When SrWF5 [#15] is calculated with r2SCAN+U, the root mean square displacement (RMSD) of F along the crystallographic a axis at 298 K is 0.167 Å, the rms vibrational amplitude of F in the b direction at 298 K is 0.172 Å and the rms thermal displacement of F atoms parallel to c at 298 K is 0.182 Å.
When CaAsP [#5] is calculated with r2SCAN, the root mean square displacement (RMSD) of Ca along the crystallographic a axis at 298 K is 0.088 Å, the rms vibrational amplitude of Ca in the b direction at 298 K is 0.106 Å, the rms thermal displacement of Ca atoms parallel to c at 298 K is 0.117 Å, the root mean square displacement (RMSD) of As along the crystallographic a axis at 298 K is 0.092 Å, the rms vibrational amplitude of As in the b direction at 298 K is 0.093 Å and the rms thermal displacement of As atoms parallel to c at 298 K is 0.093 Å.
When PMCA CZTS is calculated with r2SCAN, the rms thermal displacement of S atoms parallel to c at 298 K is 0.092 Å and the root mean square atomic displacement (S, ⊥ c, 298 K) is 0.094 Å.
We ran r2SCAN on CaAgAsO4 [Cmcm] and found that its root mean square displacement (RMSD) of Ag along the crystallographic a axis at 298 K is 0.172 Å, its rms vibrational amplitude of Ag in the b direction at 298 K is 0.104 Å, its rms thermal displacement of Ag atoms parallel to c at 298 K is 0.135 Å, its root mean square displacement (RMSD) of Ca along the crystallographic a axis at 298 K is 0.096 Å, its rms vibrational amplitude of Ca in the b direction at 298 K is 0.092 Å and its rms thermal displacement of Ca atoms parallel to c at 298 K is 0.083 Å.
We ran r2SCAN+rVV10 on CrPTeS3 [#12] and found that its root mean square displacement (RMSD) of Te along the crystallographic a axis at 298 K is 0.088 Å, its rms vibrational amplitude of Te in the b direction at 298 K is 0.098 Å, its rms thermal displacement of Te atoms parallel to c at 298 K is 0.122 Å, its root mean square displacement (RMSD) of S along the crystallographic a axis at 298 K is 0.117 Å, its rms vibrational amplitude of S in the b direction at 298 K is 0.122 Å and its rms thermal displacement of S atoms parallel to c at 298 K is 0.133 Å.
When SmCrS3 [Pnma] is calculated with r2SCAN, the root mean square displacement (RMSD) of Sm along the crystallographic a axis at 298 K is 0.088 Å, the rms vibrational amplitude of Sm in the b direction at 298 K is 0.066 Å, the rms thermal displacement of Sm atoms parallel to c at 298 K is 0.080 Å, the root mean square displacement (RMSD) of Cr along the crystallographic a axis at 298 K is 0.074 Å, the rms vibrational amplitude of Cr in the b direction at 298 K is 0.071 Å and the rms thermal displacement of Cr atoms parallel to c at 298 K is 0.070 Å.
When ThRhGa [#189] is calculated with r2SCAN, the rms thermal displacement of Th atoms parallel to c at 298 K is 0.078 Å, the root mean square atomic displacement (Th, ⊥ c, 298 K) is 0.077 Å, the rms thermal displacement of Rh atoms parallel to c at 298 K is 0.085 Å, the root mean square atomic displacement (Rh, ⊥ c, 298 K) is 0.093 Å, the rms thermal displacement of Ga atoms parallel to c at 298 K is 0.079 Å and the root mean square atomic displacement (Ga, ⊥ c, 298 K) is 0.089 Å.
When ScNiGe [#62] is calculated with r2SCAN, the root mean square displacement (RMSD) of Ge along the crystallographic a axis at 298 K is 0.081 Å, the rms vibrational amplitude of Ge in the b direction at 298 K is 0.066 Å and the rms thermal displacement of Ge atoms parallel to c at 298 K is 0.072 Å.